## spinel CdIn2O4 (space group Fd-3m)
hybrid DFT (HSE06) results
calculated band gap: 2.5 eV

## MgHg2Pb2S5 (space group Imm2)
LDA+U results
volume: 27 Å³ per atom

## Cs3Li3Bi2 (space group R-3m)
MACE-MPA-0 (machine-learned potential) results
shear modulus (Hill average): 3.73 GPa
Young's modulus (Hill average): 10.09 GPa
elastic constant C11: 20.53 GPa
elastic constant C12: 8.62 GPa
elastic constant C13: 7.42 GPa
elastic constant C33: 16.32 GPa

## Sc2AsTe (space group P63/mmc)
TM results
calculated band gap: 0.0 eV

## ordered Mg0.25Hg0.75S0.5Se0.25Te0.25 (space group Cm)
r2SCAN+D4+SOC results
volume: 28 Å³ per atom

## VPdNi2Ge2 (space group P4mm), at a pressure of 15 GPa
DFT (PBEsol) results
lowest optical phonon at the zone centre (negative if imaginary): 110.1 cm⁻¹

## CdGaAsS (space group R3m)
DFT (r2SCAN) results
hole mass (harmonic mean over directions): 0.150 m_e

## Sn2Si3C3 (space group Pm), (100)-plane biaxial strain: +1%, cell clamped out of plane
DFT (PBEsol) results
remark: without LO-TO splitting
highest zone-center phonon frequency: 1017 cm⁻¹